HSEsol gives BaAg4Te3 in Cmcm a calculated direct band gap of 0.82 eV, a density ρ of 7.23 g/cm^3 and an energy relative to competing phases of 14 meV per atom.

G₀W₀@r²SCAN, before the exciton gives SrGa2Sb2O7 in R32 a calculated G₀W₀ quasiparticle gap (excitonic effects neglected) of 5.52 eV.

r²SCAN, with HSE06's ε∞ predicts that Gd2GaSbO7 in Imma has an ω_max(Γ) with LO–TO splitting of 767 cm-1 and a negative-permittivity bandwidth in the 770–1250 cm⁻¹ range of 0 cm-1.

DFT (r2SCAN) gives the (131) Ca3Au2Bi2 surface in Cmmm a work function φ of 3.53 eV.

rev-vdW-DF2 predicts that SrGaGe in P6_3/mmc has a formation energy from the elements of -0.59 eV per atom.

r²SCAN with the coupling to phonons predicts that Sc2N in Fd-3m (spin-orbit: if heavy) has a linear specific heat coefficient γel (r2SCAN, incl. any SOC correction) of 6.86 mJ/(mol K²).

AMSET (on HSE06's bands) gives BaAu2GeSe4 in I222 (remark: without piezoelectric scattering) an electron mobility in the photodiode of 29.9 cm²/(V s) and a hole mobility in the photodiode of 28.0 cm²/(V s).

DFT (r2SCAN) gives ordered inverse spinel Mg2TiO4 an average volume per atom of 10.7 Å³/atom.